We ran MGGAC on CdN6 (C2) and found that its effective mass of electrons is 0.79 m_e. We ran r²SCAN on LaKO$_2$ (R3m, no. 160) and found that its effective mass of electrons is 0.54 m_e. We ran LDA on Na2YScSe4 (P2/m) (remark: doubtful) and found that its effective mass of electrons is 0.55 m_e. We ran PBEsol on Au$_2$BeSiS$_4$ (I$\bar{4}$, no. 82) and found that its effective mass of electrons is 0.18 m_e. We ran PBEsol on CdPb$_2$SeS$_2$ (C2/c, no. 15) (remark: doubtful: it relaxed to a cell whose proportions differ from the given one's by over 8%) and found that its effective mass of electrons is 0.18 m_e. When Al$_2$S$_2$Se (Imm2, no. 44) is calculated with PBEsol, the effective mass of electrons is 0.38 m_e. We ran PBEsol on tetragonal AgBiBr₅ClFr₂ (I4mm) and found that its effective mass of electrons is 0.29 m_e. We ran vdW-DF-C09 on LaNaOSe (P4/nmm) and found that its effective mass of electrons is 0.29 m_e. When CsRbO (F$\bar{4}$3m, no. 216) is calculated with LDA, the effective mass of electrons is 0.33 m_e. We ran rVV10 on Al$_3$B$_2$As$_5$ (Imm2, no. 44) and found that its effective mass of electrons is 0.31 m_e. We ran PBEsol on BaNb2O6 (C2/m) and found that its effective mass of electrons is 1.03 m_e. When Ca$_2$SrP$_2$ (P$\bar{3}$m1, no. 164) is calculated with PBEsol, the effective mass of electrons is 0.70 m_e.